First-principles data

- bare α-quartz SiO<sub>2</sub>(0001), dangling bonds closed as Si–O–Si bridges, etch step (*O)2SiF2 + HF(g) + NH3(g) → (*O)SiF3 + *OH + NH3(g) (HF breaking the Si-O back bond, with NH3 as the proton's relay; once the site has reacted with 2 HF), simulation box with 1.44 nm² in-plane area: r2SCAN+rVV10 (remark: this method missed its lab check on barriers; a barrierless path may exist; a higher saddle may lie on the way; the saddle covers only a later part of the step) activation energy barrier with the start of the path taken as zero 0.32 eV, transition-state energy minus the sum of the isolated reactant energies -1.16 eV
- bare Ge(111), with adatoms and rest atoms (2×2), etch step PF3(g) → F (on 1 Ge) + PF2 (on 1 Ge) (PF3 breaking its P-F bond), simulation box with 1.66 nm² in-plane area: HSE06-D3(BJ)//r2SCAN+rVV10 (remark: not checked against measurements; a lower path may exist) activation energy from the adsorbed state 1.14 eV, transition-state energy minus the sum of the isolated reactant energies 0.75 eV, back-reaction barrier 0.99 eV, ΔE‡_overall (maximum of E<sub>j</sub> − E<sub>i</sub> with state j after state i) 1.14 eV
- otherwise adsorbate-free Si<sub>0.5</sub>Ge<sub>0.5</sub>(001) 2×1 surface, epitaxially strained to Si (−2.0%), reaction SiHCl2* → SiHCl* + Cl* (decomposition of an adsorbed fragment; the group's Cl moves to a surface Si atom that is three or more bonds from its site, and its Si atom bonds to a surface Si atom that is two bonds from its site) at the two atoms of one dimer (Si-SiHCl2 and Si-H), slab model with a 2.36 nm² lateral cell: r2SCAN+rVV10 (remark: this method missed its lab check on barriers; a state with two lone dangling bonds may have a lower, spin-polarized form; one random arrangement of the alloy) activation energy 0.64 eV, reverse barrier height E<sub>b</sub>,rev 1.23 eV
- hydroxylated α-Al<sub>2</sub>O<sub>3</sub>(0001) with 15.3 bridging OH/nm², reaction O-H* + O-AlBr2* → (O)2AlBr* + HBr (later ligand exchange; following O-H* + AlBr3 → O-AlBr2* + HBr; the grafted Al is bonded to one O and two OH of the surface), slab model with a 1.37 nm² lateral cell: HSE06-D3(BJ)//r2SCAN+rVV10 (remark: r2SCAN+rVV10 missed its lab check on barriers) activation energy 0.47 eV, activation energy of the reverse reaction starting from an intermediate 0.19 eV, overall kinetic barrier for reaction and desorption (largest cumulative climb between any state and a later one) 0.87 eV
- Si(100)-(2×1), with one H on each dimer atom, reaction Si-H* + Co(iPr-amd)2 → Si-Co(iPr-amd)* + HiPr-amd (ligand exchange on a hydrogen-ended surface; iPr-amd = N,N'-diisopropylacetamidinato), 1.18 nm² cell: rev-vdW-DF2//r2SCAN+rVV10 (remark: not checked against measurements; crowded by its periodic images) activation energy from the adsorbed state 0.65 eV, reverse reaction barrier relative to the adsorbed product state 0.85 eV
- a-Y<sub>2</sub>O<sub>3</sub>, reaction Y-O + NH3 → Y-NH2 + H-O of one molecule with one Y-O bond, for one 2.16 Å bond chosen as representative, with 6 O around the Y under attack and 4 Y around the leaving O, at 87°, 100° and 105° to the bond: r2SCAN+rVV10 (remark: barely checked against measurements; a learned potential made the glass; other bonds change too; probably about 0.2 eV too low, to judge by coupled cluster on molecules; the search is unsure in glasses with a metal; next to no barrier is left with zero-point energy; the attacked bond doesn't fully break) activation barrier ΔE‡ referenced to the molecule's most stable precursor state at the bond 0.05 eV
- β-Si3N4(0001) with 6.0 NH2 and 6.0 NH per nm², reaction N-Zr(NMe2)3* + NH3 + NH3 → N-Zr(NH2)(NMe2)2* + HNMe2 + NH3 (co-reactant's ligand exchange; following N-H* + Zr(NMe2)4 → N-Zr(NMe2)3* + HNMe2; the grafted Zr is bonded to one NH and one NH2 of the surface), 1.50 nm² cell: HSE06-D3(BJ)//r2SCAN+rVV10 (remark: r2SCAN+rVV10 missed its lab check on barriers) activation energy from the adsorbed state 1.02 eV, energy of the activated complex with the isolated reactants taken as zero 0.06 eV, reverse barrier height measured from the adsorbed product state 0.73 eV, overall kinetic barrier (largest E<sub>later</sub> − E<sub>earlier</sub> over all pairs of states, counting desorption) 1.12 eV
- hydroxylated anatase TiO<sub>2</sub>(001), with 4.7 terminal OH per nm², etch step *Ti + *OH + HI(g) → *Ti-I + H2O(g) (HI turning OH into H2O), periodic surface cell, 1.28 nm² in area: RPBE//r2SCAN+rVV10 (remark: not checked against measurements; a barrierless path may exist; a higher saddle may lie on the way; the saddle covers only a later part of the step; the saddle may be that of another motion) transition-state energy relative to the initial state of the path 0.29 eV, relative energy of the transition state, with the separated reactants as zero 0.25 eV
- MgF2(110), ligand transfer F* + Si(CH3)3(NMe2) → NMe2* + SiF(CH3)3, which hands NMe2 to a top Mg atom (originally bonded to 5 F), 1.58 nm² cell: RPBE//r2SCAN+rVV10 (remark: r2SCAN+rVV10 missed its lab check on barriers) activation energy from the adsorbed state 1.87 eV, relative energy of the transition state, with the separated reactants as zero 2.13 eV, activation energy of the reverse reaction, measured from the adsorbed products 0.13 eV, overall barrier height with desorption, max(E<sub>j</sub> − E<sub>i</sub>) for state j after state i 2.13 eV
- fluorinated bixbyite In2O3(111), with 3.4 F per nm², ligand transfer F* + Al(CH3)3 → CH3* + AlF(CH3)2, which hands CH3 to a top In atom (originally bonded to 3 O and 3 F), 1.78 nm² cell: HSE06-D3(BJ)//r2SCAN+rVV10 (remark: r2SCAN+rVV10 missed its lab check on barriers; a higher saddle may lie on the way; the reagent may bind far more strongly at the surface's O) activation energy from the adsorbed state 1.15 eV, overall barrier height with desorption, max(E<sub>j</sub> − E<sub>i</sub>) for state j after state i 2.57 eV
- monolayer h-BN, reaction ZnEt2 → ZnEt* + Et* (dissociative adsorption), 1.35 nm² cell: RPBE//r2SCAN+rVV10 (remark: r2SCAN+rVV10 missed its lab check on barriers) activation energy from the adsorbed state 1.77 eV, energy of the activated complex with the isolated reactants taken as zero 2.11 eV, energy barrier in the reverse direction 0.12 eV, largest energy rise from any state to any later state along the reaction coordinate 2.11 eV